Simulation summary

near-interface N_O plus H in an a-Al₂O₃/a-In₃GaZn₂O₈ stack, in the amorphous In₃GaZn₂O₈, 2.4 Å away from interface 1
functional: HSE
remark: one site in one model; a metastable level; the glass itself may hold the carrier; the passivant doesn't stay bonded at the defect; this method missed its lab check
transition level above valence band of amorphous In3GaZn2O8 (+1/0): 0.49 eV

interstitial N near the a-HfO₂/a-In₃GaZn₂O₈ interface, 0.6 Å into the amorphous In3GaZn2O8 from interface 2, bonded to 2 O at charge +3, bonded to 2 Hf + 1 In + 1 O at charge -1
functional: HISS
remark: one site in one model; the glass itself may hold the carrier; includes a wider rearrangement of the stack; not converged with the cell's size; the same calculation in HSE06 missed its lab check
transition level above valence band of amorphous In3GaZn2O8 (+2/+1): 2.39 eV
transition level above valence band of amorphous In3GaZn2O8 (+1/0): 2.66 eV